Computed values

According to rev-vdW-DF2, an interstitial B atom beneath the NbSi2(10-12) surface with Si termination (most stable subsurface site at depths of 2.15 to 4.3 Å, 1.0 B per nm²) has a vibrational frequency of B in the fixed host (lowest of three modes) of 485 cm⁻¹, a vibrational frequency of B in the fixed host (middle of three modes) of 550 cm⁻¹ and a vibrational frequency of B in the fixed host (highest of three modes) of 645 cm⁻¹.